Calculated properties

Calculations on orthorhombic BaGePd₃ (Imma) with PET-OMat-S (machine-learned potential) yield a GH of 26.25 GPa, an E_Hill of 70.55 GPa, a Poisson's ratio (Hill) of 0.344, an aggregate compressional wave velocity VP of 3.756 km s⁻¹, a shear sound speed (polycrystalline) of 1.832 km s⁻¹ and a θD from the mean sound velocity of 217.1 K.
Calculations on orthorhombic Al₃Ir₂Pt (Cmmm) with MACE-MPA-0 (machine-learned potential) yield a GH of 85.94 GPa, an E_Hill of 231.0 GPa, a Poisson's ratio (Hill) of 0.344, an aggregate compressional wave velocity VP of 5.272 km s⁻¹, a shear sound speed (polycrystalline) of 2.573 km s⁻¹ and a θD from the mean sound velocity of 356.4 K.